Computed values

With HSE06-D3(BJ) on r2SCAN+rVV10 geometries, we obtain for one C atom on free-standing monolayer 1H-MoS2 with two S vacancies, one in each face and as close as they can be (remark: r2SCAN+rVV10 missed the one such barrier measured; partly strain, at r2SCAN+rVV10's lattice constant) an energy at the permeation saddle point (free-atom limit taken as zero) of -7.99 eV. With HSE06-D3(BJ) on r2SCAN+rVV10 geometries, we obtain for one Br atom on free-standing graphene with a two-atom vacancy (remark: r2SCAN+rVV10 missed the one such barrier measured; bonds of the sheet break open; partly strain, at r2SCAN+rVV10's lattice constant) an energy at the permeation saddle point (free-atom limit taken as zero) of 0.80 eV, an E_TS for penetration relative to ½ Br2 of 1.95 eV and a relative energy of the penetration transition state, pristine-sheet adatom reference of 1.38 eV. With r2SCAN+rVV10, we obtain for one H atom on a suspended h-BN monolayer with a V_B whose 3 rim atoms are O-substituted (remark: r2SCAN+rVV10 missed the one such barrier measured) an energy at the permeation saddle point (free-atom limit taken as zero) of 1.08 eV, an E_TS for penetration relative to ½ H2 of 3.41 eV and a relative energy of the penetration transition state, pristine-sheet adatom reference of 1.15 eV. Calculations on one Cl atom on free-standing monolayer h-BN with a four-atom hole (one N and its three neighbours) whose 6 rim atoms are replaced by O with r2SCAN+rVV10 (remark: not checked against measurements; roughly relaxed, and needn't be a minimum or a saddle) yield an energy relative to the gas-phase atom at the neck of the widest pore of 0.90 eV. With rev-vdW-DF2 on r2SCAN+rVV10 geometries, we obtain for one Y atom on free-standing monolayer 1H-MoS2 with Re in place of one Mo (remark: the same calculation in r2SCAN+rVV10 missed its lab check) a ΔE_TS for atom permeation, referenced to the gas-phase atom of 0.52 eV and a transition-state energy of through-layer migration, adatom on the pristine layer as reference of 3.05 eV. Calculations on one Br atom on free-standing pristine monolayer 1H-WS2 with HSE06-D3(BJ) on r2SCAN+rVV10 geometries (remark: r2SCAN+rVV10 missed the one such barrier measured; bonds of the sheet break open; new bonds form within the sheet; partly strain, at r2SCAN+rVV10's lattice constant) yield an energy at the permeation saddle point (free-atom limit taken as zero) of 8.69 eV and an E_TS for penetration relative to ½ Br2 of 9.84 eV. With rev-vdW-DF2 on r2SCAN+rVV10 geometries, we obtain for one N atom on free-standing monolayer 1H-MoS2 with O in place of one S of the upper face (remark: r2SCAN+rVV10 missed the one such barrier measured; partly strain, at r2SCAN+rVV10's lattice constant) an energy at the permeation saddle point (free-atom limit taken as zero) of -0.06 eV, an E_TS for penetration relative to ½ N2 of 5.05 eV and a relative energy of the penetration transition state, pristine-sheet adatom reference of 1.38 eV. With rev-vdW-DF2 on r2SCAN+rVV10 geometries, we obtain for single O atom on free-standing 1L h-BN with a 21.8° 5–7 tilt grain boundary and B–B bonds (after relaxation the defect differs on its two sides, one called upper) (remark: r2SCAN+rVV10 missed the one such barrier measured; bonds of the sheet break open; partly strain, at r2SCAN+rVV10's lattice constant) an energy at the permeation saddle point (free-atom limit taken as zero) of -4.95 eV, an E_TS for penetration relative to ½ O2 of -1.89 eV and a relative energy of the penetration transition state, pristine-sheet adatom reference of -3.01 eV. Calculations on one H atom on free-standing graphene with a four-atom hole (one C and its three neighbours) with r2SCAN+rVV10 (remark: not checked against measurements; roughly relaxed, and needn't be a minimum or a saddle) yield an energy relative to the gas-phase atom at the neck of the widest pore of 0.41 eV. With HSE06+rVV10 on r2SCAN+rVV10 geometries, we obtain for single Nb atom on suspended single-layer 1T-SnS2 with one V_S in the top face (remark: the same calculation in r2SCAN+rVV10 missed its lab check; may not be converged) a ΔE_TS for atom permeation, referenced to the gas-phase atom of -5.28 eV and a transition-state energy of through-layer migration, adatom on the pristine layer as reference of 0.08 eV. Calculations on single V atom on free-standing monolayer 1H-MoSe2 with one Se of the top layer substituted by O with rev-vdW-DF2 on r2SCAN+rVV10 geometries (remark: the same calculation in r2SCAN+rVV10 missed its lab check) yield a ΔE_TS for atom permeation, referenced to the gas-phase atom of -1.12 eV and a transition-state energy of through-layer migration, adatom on the pristine layer as reference of 1.04 eV. Calculations on one F atom on a free-standing trigonal-prismatic (1H) WS2 monolayer with one missing S in each face at the closest possible spacing with RPBE-D3(0) on r2SCAN+rVV10 geometries (remark: r2SCAN+rVV10 missed the one such barrier measured; bonds of the sheet break open; partly strain, at r2SCAN+rVV10's lattice constant) yield an energy at the permeation saddle point (free-atom limit taken as zero) of -0.44 eV, an E_TS for penetration relative to ½ F2 of 0.54 eV and a relative energy of the penetration transition state, pristine-sheet adatom reference of 0.96 eV. With RPBE on r2SCAN+rVV10 geometries, we obtain for one Ta atom on a free-standing 1H-MoSe2 monolayer with an Se tetravacancy, two adjacent sites vacant in both the top and bottom faces (remark: the same calculation in r2SCAN+rVV10 missed its lab check) a ΔE_TS for atom permeation, referenced to the gas-phase atom of -5.73 eV and a transition-state energy of through-layer migration, adatom on the pristine layer as reference of -4.03 eV. Calculations on one Cs atom on free-standing pristine monolayer GaSe with HSE06+rVV10 on r2SCAN+rVV10 geometries (remark: the same calculation in r2SCAN+rVV10 missed its lab check; may not be converged) yield a ΔE_TS for atom permeation, referenced to the gas-phase atom of 3.16 eV. With rev-vdW-DF2 on r2SCAN+rVV10 geometries, we obtain for a single N atom on free-standing nanoporous graphene (one hexagon of six C atoms removed, 6 pore-edge atoms substituted by O) (remark: r2SCAN+rVV10 missed the one such barrier measured; bonds of the sheet break open; partly strain, at r2SCAN+rVV10's lattice constant) an energy at the permeation saddle point (free-atom limit taken as zero) of -1.92 eV, an E_TS for penetration relative to ½ N2 of 3.19 eV and a relative energy of the penetration transition state, pristine-sheet adatom reference of -1.14 eV. With HSE06-D3(BJ) on r2SCAN+rVV10 geometries, we obtain for one F atom on free-standing graphene with a divacancy rebuilt as three pentagons and three heptagons (remark: r2SCAN+rVV10 missed the one such barrier measured; bonds of the sheet break open; partly strain, at r2SCAN+rVV10's lattice constant) an energy at the permeation saddle point (free-atom limit taken as zero) of 1.38 eV, an E_TS for penetration relative to ½ F2 of 2.14 eV and a relative energy of the penetration transition state, pristine-sheet adatom reference of 2.62 eV. With HSE06-D3(BJ) on r2SCAN+rVV10 geometries, we obtain for one B atom on free-standing monolayer 1H-MoS2 with O in place of one S of the upper face (remark: r2SCAN+rVV10 missed the one such barrier measured; bonds of the sheet break open; partly strain, at r2SCAN+rVV10's lattice constant) an energy at the permeation saddle point (free-atom limit taken as zero) of -2.15 eV and a relative energy of the penetration transition state, pristine-sheet adatom reference of 0.81 eV. Calculations on single Cr atom on suspended single-layer 1T-ZrS2 with one V_S in the top face with HSE06+rVV10 on r2SCAN+rVV10 geometries (remark: the same calculation in r2SCAN+rVV10 missed its lab check) yield a ΔE_TS for atom permeation, referenced to the gas-phase atom of -0.53 eV, a lowest-energy-site energy with respect to an adatom on the pristine monolayer of -0.01 eV and a transition-state energy of through-layer migration, adatom on the pristine layer as reference of 1.97 eV. With HSE06+rVV10 on r2SCAN+rVV10 geometries, we obtain for Zn/1H-MoTe2 free-standing monolayer with one Te2 double vacancy, both Te atoms of a column removed (one Zn atom) (remark: the same calculation in r2SCAN+rVV10 missed its lab check; the path didn't fully converge; may not be converged) a ΔE_TS for atom permeation, referenced to the gas-phase atom of -0.66 eV and a transition-state energy of through-layer migration, adatom on the pristine layer as reference of -0.40 eV. Calculations on one Si atom on free-standing graphene with a four-atom hole (one C and its three neighbours) with RPBE-D3(0) on r2SCAN+rVV10 geometries (remark: r2SCAN+rVV10 missed the one such barrier measured; bonds of the sheet break open; partly strain, at r2SCAN+rVV10's lattice constant) yield an energy at the permeation saddle point (free-atom limit taken as zero) of -2.22 eV and a relative energy of the penetration transition state, pristine-sheet adatom reference of -1.79 eV. With HSE06+rVV10 on r2SCAN+rVV10 geometries, we obtain for one Ga atom on free-standing monolayer 1T-HfSe2 with two Se vacancies, one in each face and as close as they can be (remark: the same calculation in r2SCAN+rVV10 missed its lab check; may not be converged; the empty opening is metastable) a ΔE_TS for atom permeation, referenced to the gas-phase atom of -2.56 eV and a transition-state energy of through-layer migration, adatom on the pristine layer as reference of -0.36 eV. With HSE06-D3(BJ) on r2SCAN+rVV10 geometries, we obtain for one B atom on a free-standing trigonal-prismatic (1H) WS2 monolayer with one missing S in each face at the closest possible spacing (remark: r2SCAN+rVV10 missed the one such barrier measured; bonds of the sheet break open; partly strain, at r2SCAN+rVV10's lattice constant) an energy at the permeation saddle point (free-atom limit taken as zero) of -4.95 eV and a relative energy of the penetration transition state, pristine-sheet adatom reference of -2.80 eV. With RPBE on r2SCAN+rVV10 geometries, we obtain for Mg/1H-MoTe2 free-standing monolayer with one Te2 double vacancy, both Te atoms of a column removed (one Mg atom) (remark: the same calculation in r2SCAN+rVV10 missed its lab check; may not be converged) a ΔE_TS for atom permeation, referenced to the gas-phase atom of 0.05 eV and a transition-state energy of through-layer migration, adatom on the pristine layer as reference of 0.06 eV. Calculations on one Re atom on free-standing monolayer 1H-WSe2 with O in place of one Se of the upper face with RPBE on r2SCAN+rVV10 geometries (remark: the same calculation in r2SCAN+rVV10 missed its lab check) yield a ΔE_TS for atom permeation, referenced to the gas-phase atom of -0.09 eV and a transition-state energy of through-layer migration, adatom on the pristine layer as reference of -0.02 eV.